Simulation summary

the reaction SiBrI2* → SiI2* + Br* on Si-terminated ZrSi2(021) (axes c < a < b); rev-vdW-DF2 (remark: this method missed its lab check); E_a from the adsorbed reactant: 0.43 eV
the reaction HCHO* → HCO* + H* on Mo(110) precovered with 2.9 (CH3)3CN per nm², 1.75 nm² cell; RPBE//rev-vdW-DF2; E_a from the adsorbed reactant: 0.38 eV; E_a,rev (from separately adsorbed products): 0.78 eV